Crystal; Case; Functional; Remark; Passivation reaction energy (negative if exothermic) exchanging atoms with black P and Ge (Fermi level at mid-gap of Si0.5Ge0.5) [eV]
a Ge dangling bond (backed by two Si and one Ge) with P in place of the Ge near the interface of SiO2 on relaxed Si0.5Ge0.5(001); 0.9 Å into the Si0.5Ge0.5 from interface 1; r²SCAN; "one site in one model; not checked against measurements"; -0.91